Simulation summary

LDA gives a 0°-aligned MgCl2-on-ZrS2 heterobilayer shifting laterally from AbC AbC to AbC BcA registry (registry given bottom first, anions in caps, strained to a shared lattice constant a) (remark: not checked against measurements) a lattice constant of 3.590 Å, a change in the electrostatic potential step (vacuum above minus below) of -64.7 mV, a switchable 2D polarization (half the magnitude of the change in the vertical dipole per area) of 0.287 pC/m, a sliding barrier (out of AbC AbC stacking) of 17.25 meV per unit cell, a sliding barrier per area (out of AbC AbC stacking) of 1.545 meV/Å² and a sliding barrier (out of AbC BcA stacking) of 4.52 meV per unit cell.

r2SCAN+rVV10 predicts that a bilayer of PtSSe (S-Pt-Se from the bottom) on GaS sliding from AbbA BaC to AbbA CbA stacking (registry given bottom first, anions in caps, strained to a shared lattice constant a) (remark: not checked against measurements) has a lattice constant of 3.591 Å, a biaxial strain of the GaS layer of 0.40 %, a biaxial strain of the PtSSe (S-Pt-Se from the bottom) layer of -0.44 %, a magnitude of the electrostatic potential step across a lone PtSSe layer on this lattice of 0.737 V, a change in the electrostatic potential step (vacuum above minus below) of -101.3 mV and a switchable 2D polarization (half the magnitude of the change in the vertical dipole per area) of 0.449 pC/m.

r2SCAN+rVV10 predicts that a 5-layer stack of MoSe2 in AbA BcB AbA BcB CaC stacking (sites lettered from the bottom, anions in capitals) has a lattice constant (fixed at the lone layer's) of 3.302 Å, an electrostatic potential step (vacuum above minus below) of -98.1 mV and an out-of-plane 2D polarization (positive upward) of -0.869 pC/m.

rev-vdW-DF2 predicts that AbbA/CaaC/BccB/CbbC-stacked 4-layer GaS (stacking notation starts at the bottom, capitals mark anions) (remark: not checked against measurements) has a lattice constant (fixed at the lone layer's) of 3.600 Å, an electrostatic potential step (vacuum above minus below) of 32.9 mV and an out-of-plane 2D polarization (positive upward) of 0.291 pC/m.